DFT results

Sr₂RhAgC [#123] by r²SCAN → E_form -0.19 eV atom⁻¹
Tl3PbCu2F9 [C2/m] by r²SCAN → E_form -2.00 eV atom⁻¹
MgAu2Sn [Pm] by r²SCAN → E_form -0.32 eV atom⁻¹
V₂Te₂O₉ [#43] by r²SCAN → E_form -1.82 eV atom⁻¹
In₂GaBi [#11] by r2SCAN+rVV10 → E_form 0.06 eV atom⁻¹
La₂CuSn₃ [#8] by r²SCAN → E_form -0.63 eV atom⁻¹
VNi₁₂Sb₃ [#123] by r²SCAN → E_form -0.11 eV atom⁻¹
Nb₄AuC₂O [#187] by r²SCAN → E_form -0.89 eV atom⁻¹
NaRaTiNbO6 [F-43m] by r²SCAN → E_form -2.97 eV atom⁻¹
Ba₅GaRu₂O₁₁ [#62] by r²SCAN → E_form -2.37 eV atom⁻¹
Sr₃PdSn₃ [#12] by r²SCAN → E_form -0.78 eV atom⁻¹
K₂LaSmSe₄ [#10] by r2SCAN+rVV10 → E_form -2.07 eV atom⁻¹
Sc3MgGa2 [P-3m1] by r²SCAN → E_form -0.47 eV atom⁻¹
NiIr₅Zn₆ [#65] by r²SCAN → E_form -0.20 eV atom⁻¹
TaNi₂Al₃ [#123] by r²SCAN → E_form -0.56 eV atom⁻¹
K₂SnTe₂S [#12] by r2SCAN+rVV10 → E_form -0.86 eV atom⁻¹
MnAuZn2 [I-4m2] by r²SCAN → E_form -0.19 eV atom⁻¹
Sr₃Au₂Si₄ [#12] by r²SCAN → E_form -0.68 eV atom⁻¹
Pd₂AgAu [#123] by r²SCAN → E_form -0.10 eV atom⁻¹
Sr2ZrGeS5 [Cmc21] by r²SCAN → E_form -1.68 eV atom⁻¹
LuIrZn4 [F-43m] by r²SCAN → E_form -0.51 eV atom⁻¹
YSc₃Rh₄ [#166] by r²SCAN → E_form -1.00 eV atom⁻¹
CuCr₃(PO₄)₄ [#6] by r2SCAN+U → E_form -2.25 eV atom⁻¹
BaCdGe [#194] by r²SCAN → E_form -0.58 eV atom⁻¹